Simulation summary

compound & space group & functional & remark & result \\
\hline
In3ClF2 & R3 & DFT-HSE06 & - & theoretical band gap 2.13 eV \\
CsPbCl$_3$(100) (Pm$\bar{3}$m)/BaS(100) (Fm$\bar{3}$m) & - & r2SCAN+rVV10 with HSE06 band edges & - & valence offset (film less substrate) 0.934 eV; conduction offset (film less substrate) -0.579 eV \\
In0.5Ga0.5As0.9375P0.0625/In0.5Al0.5As0.75P0.25 on InP(001) & - & HSE06 + spin-orbit coupling & - & electron barrier from the first layer into the second 0.584 eV; hole barrier from the first layer into the second 0.307 eV; theoretical first layer's gap 0.698 eV; theoretical second layer's gap 1.59 eV \\
CdSe(100) (F$\bar{4}$3m)/PbS(100) (Fm$\bar{3}$m), coincidence cell 2 & - & r2SCAN+rVV10 with HSE06 band edges & - & valence offset (film less substrate) -0.694 eV; conduction offset (film less substrate) 0.253 eV \\
PrB$_6$(111) (Pm$\bar{3}$m) deposited on Si$_3$N$_4$(10$\bar{1}$0) (P6$_3$/m) & - & r2SCAN+rVV10 & this method failed a lab check: work of separation & work of separation 1.87 J/m² \\
NiTa$_4$As & I422, tetragonal & DFT-r2SCAN & - & energy of formation -0.43 eV/atom \\
C(0001) (P6$_3$/mmc) deposited on MgBr$_2$(0001) (P$\bar{3}$m1) & - & r2SCAN+rVV10 with HSE06 band edges & this method failed a lab check: a barrier's change between two metals on one substrate & electron barrier 2.19 eV; hole barrier 3.27 eV \\
WSe$_2$/HfS$_2$ van der Waals heterostructure & - & r2SCAN+rVV10 with HSE06 band edges & - & electron barrier from the lower sheet into the upper 1.32 eV \\
LiI(100) (Fm$\bar{3}$m) deposited on KNdTe$_2$(10$\bar{1}$4) (R$\bar{3}$m) & - & r2SCAN+rVV10 & - & work of separation 0.296 J/m²; shortest distance across 2.82 Å; interface dipole -0.0480 eV \\
GaP(110) (F$\bar{4}$3m) deposited on Al$_2$O$_3$(100) (C2/m) & - & r2SCAN+rVV10 & - & work of separation 0.328 J/m²; shortest distance across 2.94 Å; interface dipole -0.358 eV \\
Cs$_2$TeCl$_6$(110) (Fm$\bar{3}$m)/BN(110) (F$\bar{4}$3m) & - & r2SCAN+rVV10 with HSE06 band edges & - & valence offset (film less substrate) 0.473 eV; conduction offset (film less substrate) -2.13 eV \\
V$_4$N & P3$_1$21, trigonal & DFT-r2SCAN & - & energy of formation -0.58 eV/atom \\